DFT results

According to DFT-r2SCAN, MgCo2Al3 [#123] has a magnitude of C_Q(Co) of 6.29 MHz and a highest zero-field quadrupole resonance frequency of the Co nuclei of 1.35 MHz.
At the DFT-r2SCAN level, LaCuGa [#62] shows a magnitude of C_Q(Cu) of 9.82 MHz, a highest zero-field quadrupole resonance frequency of the Cu nuclei of 4.95 MHz, an EFG tensor eigenvalue V_zz for Ga of 0.96 ×10²¹ V/m², a Ga-site field-gradient asymmetry parameter of 0.98, a magnitude of C_Q(Ga) of 3.96 MHz and a highest zero-field quadrupole resonance frequency of the Ga nuclei of 2.28 MHz.
At the DFT-r2SCAN level, SrZnAl [#12] shows a magnitude of C_Q(Zn) of 7.73 MHz, a highest zero-field quadrupole resonance frequency of the Zn nuclei of 2.12 MHz, an EFG tensor eigenvalue V_zz for Al of 1.38 ×10²¹ V/m², an Al-site field-gradient asymmetry parameter of 0.31, a magnitude of C_Q(Al) of 4.89 MHz and a highest zero-field quadrupole resonance frequency of the Al nuclei of 1.44 MHz.
At the r2SCAN+rVV10 level, C24H22Cl2CoN6O2 [#2] shows a magnitude of C_Q(O) of 9.21 MHz, a highest zero-field quadrupole resonance frequency of the O nuclei of 2.73 MHz, an EFG tensor eigenvalue V_zz for Cl of 7.54 ×10²¹ V/m², a Cl-site field-gradient asymmetry parameter of 0.35, a magnitude of C_Q(Cl) of 14.9 MHz and a highest zero-field quadrupole resonance frequency of the Cl nuclei of 7.61 MHz.
According to r2SCAN+rVV10, SrAu2GeSe4 [#23] has a magnitude of C_Q(Ge) of 2.47 MHz, a highest zero-field quadrupole resonance frequency of the Ge nuclei of 0.405 MHz, an EFG tensor eigenvalue V_zz for Se of -28.2 ×10²¹ V/m² and a Se-site field-gradient asymmetry parameter of 0.92.
At the DFT-r2SCAN level, Sc(SO4)Cl [#129] shows a magnitude of C_Q(S) of 2.12 MHz, a highest zero-field quadrupole resonance frequency of the S nuclei of 1.06 MHz, an EFG tensor eigenvalue V_zz for Cl of 10.6 ×10²¹ V/m², a Cl-site field-gradient asymmetry parameter of 0.00, a magnitude of C_Q(Cl) of 21.0 MHz and a highest zero-field quadrupole resonance frequency of the Cl nuclei of 10.5 MHz.
According to DFT-r2SCAN, Cu3Sb [#194] has a magnitude of C_Q(Sb) of 73.4 MHz and a highest zero-field quadrupole resonance frequency of the Sb nuclei of 22.0 MHz.
At the DFT-r2SCAN level, SrLa3Ru [#65] shows a magnitude of C_Q(Ru) of 12.9 MHz and a highest zero-field quadrupole resonance frequency of the Ru nuclei of 3.86 MHz.